First-principles data

| formula | system | method | remark | Bader atomic charge q(O) in the electronic ground state [e] | Bader charge of O with the core hole (hole charge included) [e] |
|---|---|---|---|---|---|
| SiO2(101) (α-cristobalite, single SiOH: 4.9 nm⁻²) | surface O atom (bonded to Si, and to Si of the adsorbate; 0.1 Å above the adsorbate-free surface's top heavy atom) beside the adsorbed product of the step O-H* + SiHCl3 → O-SiHCl2* + HCl, surface coverage 0.61 nm⁻² | r2SCAN on r2SCAN+rVV10 geometries | the product may have lower forms | -1.62 | -0.91 |
| surface-hydroxylated (0001) α-Al2O3 (areal density of bridging OH = 15.3 nm⁻²) | surface O atom (bonded to H and Al, and to Nb of the adsorbate; donating 2 H bonds to O; 0.4 Å above the adsorbate-free surface's top heavy atom) beside intact adsorbed NbF5, surface coverage 0.73 nm⁻² | r2SCAN on r2SCAN+rVV10 geometries | a bond of the surface opens | -1.42 | -0.90 |